rhombohedral Zr6AlO(0001) (R-3) was studied in r2SCAN, where its surface energy per unit area equals 1.63 J/m2.
Within r2SCAN+rVV10, orthorhombic Cu2InS3(0 1 0) (Fdd2) is found to have a surface energy per unit area of 0.69 J/m2.
Within r2SCAN, orthorhombic NaErTi2O6(0 0 1) (Pmn2_1) is found to have a surface energy per unit area of 1.28 J/m2.
orthorhombic VMoB2(0 1 3) (Amm2) was studied in r2SCAN, where its surface energy per unit area equals 3.38 J/m2.
Within r2SCAN, cubic RaRhP(2 0 1) (P2_13) is found to have a surface energy per unit area of 0.84 J/m2.
The (10-2) surface of Ag2NiF6 (P21/c) was studied in r2SCAN, where its surface energy per unit area equals 0.44 J/m2.
Within r2SCAN, the (102) surface of Hf2Ni3As3 (Pnma) (no spin) (remark: perhaps lowered by a distortion) is found to have a surface energy per unit area of 1.24 J/m2.
triclinic Cr8O21(0 1 1) (P-1) was studied in r2SCAN+U, where its surface energy per unit area equals 0.34 J/m2.
tetragonal Mn3Co4Al(1 0 0) (I4/mmm) was studied in r2SCAN, where its surface energy per unit area equals 2.38 J/m2.
orthorhombic Pt3Ge2(1 0 0) (Cmcm) was studied in r2SCAN, where its surface energy per unit area equals 1.13 J/m2.
Within r2SCAN, cubic Co2RuAl(3 3 1) (Fm-3m) is found to have a surface energy per unit area of 2.53 J/m2.
Within r2SCAN, orthorhombic ordered Rb0.25Na0.75Hg(1 0 0) (Pmma) is found to have a surface energy per unit area of 0.29 J/m2.
Within r2SCAN+D4, the (021) surface of Ge5Te6 (C2/m) (remark: perhaps lowered by a distortion) is found to have a surface energy per unit area of 0.32 J/m2.
orthorhombic ordered Cd0.5Zn0.5Sb(0 1 0) (P2_12_12_1) was studied in r2SCAN+rVV10, where its surface energy per unit area equals 0.50 J/m2.
Within r2SCAN, orthorhombic Mn3Zn11(0 1 0) (Immm) is found to have a surface energy per unit area of 1.06 J/m2.
Within r2SCAN, tetragonal YPtGa5(1 0 2) (P4/mmm) is found to have a surface energy per unit area of 0.93 J/m2.